Simulation summary

| compound | space group | case | functional | remark | nuclear quadrupole coupling constant CQ of ⁷³Ge [MHz] | atomic spin population (Voronoi partitioning) [electrons] |
|---|---|---|---|---|---|---|
| m-ZrO₂ | - | Mg_Zr-Ge_Zr, charge -1, spin 1/2, about C1 symmetry, nucleus: Ge with 6 O at 1.85 to 2.04 Å, part of the defect, 1.85 Å from the atom with the most spin | DD-PBE0 on HSE06 geometries | this charge is never the stable one | 9.36 | -0.005 |
| alpha-GaN | - | Ge_Ga-Fe_Ga, charge 0, spin 2, about C1 symmetry, nucleus: Ge with 4 N at 1.83 to 1.89 Å, part of the defect, 3.22 Å from the atom with the most spin | DD-PBE0 on HSE06 geometries | - | 18.4 | 0.005 |
| rutile GeO₂ | No. 136 | Cr_Ge, charge +1, spin 1/2, about D2h symmetry, nucleus: Ge with 6 O at 1.86 to 1.92 Å, 3.44 Å from the atom with the most spin, mean of 4 alike | PBEsol on HSE06 geometries | - | 14.8 | 0.001 |
| hexagonal La2O3 | P-3m1 | Ge on La's site next to N on O's site, charge +3, spin 1/2, on the O site with 4 La at a mean 2.39 Å, about C1 symmetry, nucleus: Ge with 3 O at 1.75 to 1.77 Å and 1 N at 1.91 Å, part of the defect, 1.91 Å from the atom with the most spin | r2SCAN on HSE06 geometries | - | 28.9 | -0.002 |
| wurtzite AlN | - | Ge_Al-B_Al, charge 0, spin 1/2, about C1 symmetry, nucleus: Ge with 4 N at 1.95 to 2.08 Å, part of the defect and with the most spin | DD-PBE0 on HSE06 geometries | this charge is never the stable one | 26.6 | 0.289 |
| α-Al₂O₃ | No. 167 | Ge_Al-C_O, charge 0, spin 1/2, about C1 symmetry, nucleus: Ge with 1 C at 1.83 Å and 5 O at 1.88 to 2.09 Å, part of the defect, 1.83 Å from the atom with the most spin | DD-PBE0 on HSE06 geometries | - | 84.0 | 0.011 |
| 4H-SiC | - | vanadium substituting for Si paired with Ge substituting for Si, 4H polytype, charge 0, spin 1/2, on the hexagonal site of Si and the quasi-cubic site of Si, about Cs symmetry, nucleus: Ge with 4 C at 1.95 to 1.97 Å, part of the defect, 3.14 Å from the atom with the most spin | r2SCAN on HSE06 geometries | - | -7.64 | -0.001 |
| cubic Y₂O₃ | - | V_Y-Ge_Y, charge -1, spin 1/2, on the Y site with 6 O at a mean 2.28 Å and the Y site with 6 O at a mean 2.28 Å, about C1 symmetry, nucleus: Ge with 4 O at 1.76 to 1.81 Å, part of the defect, 2.85 Å from the atom with the most spin | r2SCAN on HSE06 geometries | this charge is never the stable one | 29.1 | -0.004 |
| C | No. 227 | Ge_C-Be_C, charge -1, spin 1/2, about C3v symmetry, nucleus: Ge with 3 C at 1.80 Å and 1 Be at 1.88 Å, part of the defect and with the most spin | PBEsol on HSE06 geometries | - | 8.50 | 0.243 |